Computed values

compound; system; functional; remark; result
the aqueous equilibrium [Fe(CN)4(H2O)2]⁻ + CN⁻ ⇌ [Fe(CN)5(H2O)]²⁻ + H2O; ligand, in any protonation state: cyanide; ωB97M-V/C-PCM//B3LYP-D4 with no outer waters; the same calculation in ωB97M-V/SMD missed its lab check; log₁₀ K_bind (25 °C) 12.9
bare Ru(0001) surface; "reaction HfCp(OMe)3 → Hf(C5H5)(OMe)2* + OMe* (HfCp(OMe)3 = (cyclopentadienyl)trimethoxohafnium) at a full inhibitor layer of (dimethylamino)trimethylsilane (bound by SiMe3(NMe2) → SiC5H14N* + ½ H2; 1.9 per nm²), at a gas pressure of 10 Pa, in a 1.57 nm² simulation cell"; transition-state theory on r2SCAN+rVV10; "not checked against measurements; from a constrained structure, not a true saddle; the inhibitors move aside, over an unknown barrier; the product can fall back, so it assumes a further step that takes 1 s; with estimated vibrations"; "lg(r_net / s⁻¹) per site, competing pathways excluded, T = 150 °C -11.0; lg(r_net / s⁻¹) per site, competing pathways excluded, T = 250 °C -12.6; lg(r_net / s⁻¹) per site, competing pathways excluded, T = 350 °C -13.7"